{"compound": "MgSn", "space_group": "Pm-3m", "system": "keeping the InSn lattice", "method": "DFT-r2SCAN", "remark": "doubtful", "avg. Fermi velocity v_F [10⁵ m/s]": 12.79}
{"compound": "Bi₂Li₄Sr", "space_group": "R-3m", "method": "BEEF-vdW", "enthalpy of formation [eV atom⁻¹]": -0.65}
{"compound": "antiperovskite InNTi₃", "system": "under uniaxial strain of +4.5% in the [001] direction", "method": "DFT-PBEsol", "min. optical phonon freq. at Γ (imag. as negative) [cm⁻¹]": 164.2}
{"compound": "BGaP₂", "space_group": "P3m1", "method": "r2SCAN+D3(BJ)", "computed E_g [eV]": 0.62}
{"compound": "CuTi₂W", "space_group": "P4/mmm", "method": "PET-OMAD-S (machine-learned potential)", "bulk modulus B [GPa]": 149}
{"compound": "AlAsBa₂O₆", "space_group": "Fm-3m", "method": "GW (G₀W₀@HSE06)", "computed E_g [eV]": 3.26}
{"compound": "B₂CaHfO₆", "space_group": "R-3c", "method": "HISS+SOC", "mean atomic volume [Å^3/atom]": 11.3}
{"compound": "CaMgGa3", "space_group": "I-4m2", "method": "r2SCAN+SOC", "mean atomic volume [Å^3/atom]": 20.6}
{"compound": "In2BN2As", "space_group": "P3m1", "method": "DFT-HSE06", "remark": "doubtful: it includes the strain energy of another functional's geometry", "enthalpy of formation [eV atom⁻¹]": 0.19}
{"compound": "δ-Al₃Pd₂", "system": "pressure: 4.5 GPa", "method": "PET-OMAD-S (machine-learned potential)", "min. optical phonon freq. at Γ (imag. as negative) [cm⁻¹]": 155.4}
{"compound": "HfNTi₂", "space_group": "Cmmm", "method": "BEEF-vdW", "enthalpy of formation [eV atom⁻¹]": -0.97}
{"compound": "La₂NiZn", "space_group": "Amm2", "method": "OFR2", "mean atomic volume [Å^3/atom]": 24.6}
{"compound": "Al₄CdP₄Te", "space_group": "R3m", "method": "DFT-HSE06", "computed E_g^dir [eV]": 1.638}
{"compound": "Li₂O₄PTl", "space_group": "I-42m", "method": "DFT (LDA)", "remark": "doubtful: it includes the strain energy of another functional's geometry", "enthalpy of formation [eV atom⁻¹]": -2.28}
{"compound": "Br₅ClCs₂Ge", "space_group": "I4mm", "method": "DFT-HSE06", "lattice parameter a [Å]": 7.710, "length of lattice vector c [Å]": 10.97, "crystallographic density D_x [g/cc]": 3.940, "mean nearest-neighbour distance [Å]": 2.754}
{"compound": "Ga₂MgN₄Si", "space_group": "I-42m", "system": "pressure: 9 GPa", "method": "DFT-r2SCAN", "lattice parameter a [Å]": 4.481, "length of lattice vector c [Å]": 8.360, "crystallographic density D_x [g/cc]": 4.904, "mean nearest-neighbour distance [Å]": 1.818, "smallest first-neighbour distance of silicon [Å]": 1.732, "distance from silicon to the furthest atom in its first coordination sphere [Å]": 1.732}
{"compound": "Al₄Ga₃InP₈", "space_group": "R3m", "method": "DFT-PBEsol", "static k value": 11.7}
{"compound": "CsBrF2", "space_group": "Pnnm", "system": "at 4 GPa", "method": "DFT-HSE06", "computed E_g^dir [eV]": 5.178}
{"compound": "MgVI4", "space_group": "R-3m", "system": "+3.6% uniaxial strain along [11-20]", "method": "DFT (LDA)", "magnetic moment per atom [μB/atom]": 0.50}
{"compound": "Pb₃SeTe₄Zn₂", "space_group": "R3m", "system": "keeping the Hg₃Zn₂SeTe₄ lattice", "method": "DFT-r2SCAN", "remark": "without LO-TO splitting", "ω_max(Γ) [cm⁻¹]": 206}
{"compound": "BiBr₆CsPb", "space_group": "P312", "method": "PET-MAD-S 1.6 (machine-learned potential)", "Hill shear modulus [GPa]": 2.61, "E_Hill [GPa]": 7.22, "C11 [GPa]": 19.38, "C12 [GPa]": 14.56, "C13 [GPa]": 9.56, "C33 [GPa]": 8.21}
{"compound": "AgSiY", "space_group": "P-6m2", "method": "DFT-PBEsol", "min. optical phonon freq. at Γ (imag. as negative) [cm⁻¹]": 117.2}
{"compound": "cubic potassium tantalate", "system": "under uniaxial strain of +1.2% in the [001] direction", "method": "SevenNet-l3i5 (machine-learned potential)", "strain energy per atom [meV per atom]": 2.193, "stress along the uniaxial loading direction (positive for tension) [GPa]": 4.404}
{"compound": "La₃S₆Y", "space_group": "P3m1", "system": "-1.5% (11-20) biaxial strain", "method": "GAM", "mean atomic volume [Å^3/atom]": 26.5}